Computed values

GaY2As (101) (space group Cmcm) was studied in RPBE (remark: on (101), C next to Ga and Y, O to Y, at a higher saddle than the lowest, with the bond at 1.33 Å), where its transition-state energy for splitting CO2 in RPBE equals -0.49 eV.
The (010) surface of LuNiGa2 (space group Cmcm) was studied in RPBE (remark: on (010), C next to Lu, O to Ga and Lu, at a higher saddle than the lowest, with the bond at 1.64 Å), where its transition-state energy for splitting CO2 in RPBE equals -0.22 eV.
Within RPBE, MnP-type ruthenium monophosphide (011) (remark: on (011), C nearest to Ru, O to P, at a higher saddle than the lowest, with the bond at 1.24 Å) is found to have a transition-state energy for splitting CO2 in RPBE of 1.44 eV.
The (100) surface of CoAsS (space group Pca21) was studied in RPBE (remark: on (100), C nearest to Co, O to As, at a higher saddle than the lowest, with the bond at 1.25 Å), where its transition-state energy for splitting CO2 in RPBE equals 1.41 eV.